Pb5C3Ge2 [Imm2] by PET-OMat-S (machine-learned potential) → softest optical mode frequency at q = 0 (negative if unstable) 23.21 cm^-1
SnReS₃Se [P3m1] by DFT-LDA → electronic density of states near the Fermi level (within about 0.4 eV) 0.433 states/eV per atom
fcc iron [Fm3̄m] by GGA-PBE (remark: doubtful: the cell is unstable against strain in DFT) → elastic stiffness coefficient c11 51.80 GPa, elastic stiffness coefficient c12 234.4 GPa, elastic stiffness coefficient c44 2.68 GPa [expt.: C11 154 GPa (fcc, 1428 K), C12 122 GPa (γ (fcc), single crystal, 1428 K, adiabatic, approximate), C44 77 GPa (γ (fcc), single crystal, 1428 K, adiabatic, approximate)]
PtPdSe2S2, sheet, +1% uniaxial strain along a shortest lattice vector by MACE-MPA-0 (machine-learned potential) → E_strained − E_unstrained 1.016 meV per atom, in-plane uniaxial stress (+ tensile, − compressive) 0.597 N/m
Na₅PH₂ [P4/mmm] by HSE06@PBE → theoretical minimum direct energy gap 1.062 eV
cobalt nickel silicide (CoNi₄Si₁₀) [R3̄m], uniaxial [0001] strain of +1% by GFN1-xTB (tight binding) → E_strained − E_unstrained 0.292 meV per atom, uniaxial stress (tension positive) 0.575 GPa
PbSi2Ge3 [C222] by r²SCAN (remark: doubtful: it includes the strain energy of another functional's geometry) → heat of formation 0.17 eV atom⁻¹
ordered Mg₀.₂Zn₀.₈O [R3̄m], (0001) plane strained biaxially by -0.5% by r²SCAN → theoretical E_g 2.06 eV [expt.: Mg0.2Zn0.8O (alloy, wurtzite, P63mc): optical gap 3.75 eV (film, 300 K, nominal composition, Mg fraction 0.1725 by EDX, Tauc plot of absorption)]
Mg-Lu-Sc compound Mg₆LuSc [P6̄m2], [112̄0]–[0001] shear strain: +1.8% by GGA-PBEsol → mean nearest-neighbour (NN) spacing 3.124 angstrom, shortest Mg–X distance (X in the first shell) 3.118 angstrom, longest Mg bond length in the first coordination shell 3.260 angstrom
Ag11CuSn4 [Amm2], +1.6% biaxial strain in the (001) plane by GGA-PBE → longest Sn bond length in the first coordination shell 3.108 angstrom, out-of-plane strain normal to (001) -2.168 %
ordered GaP₀.₅As₀.₅ [Cm], (100) plane strained biaxially by -3% by GFN1-xTB (tight binding) → E_strained − E_unstrained 17.21 meV per atom, direction-averaged in-plane stress σ_ip (positive for tension) -4.064 GPa
HfSi2CGe2 [P3m1] by r²SCAN (remark: doubtful: it includes the strain energy of another functional's geometry) → heat of formation -0.02 eV atom⁻¹